First-principles data

Crystal & Space group & Theory & Result \\
\hline
LiCoN & Pnma & DFT-r2SCAN & theoretical E$_g$ 0.21 eV \\
MoCuSi2 & P4/nmm & DFT-r2SCAN & D$_{calc}$ 6.70 g/cm³; signed distance to the hull of all other phases (positive above) 131 meV atom⁻¹; atomization energy per atom 4.94 eV/atom; density of states at the Fermi level 0.40 per eV per atom \\
ZrTa$_2$O$_7$ & P2$_1$/c & r²SCAN+rVV10 & volume per atom 10.0 A^3/atom \\
ZnGaN2 & R-3m & DFT-r2SCAN & net magnetic moment μ 0.00 Bohr magnetons per atom \\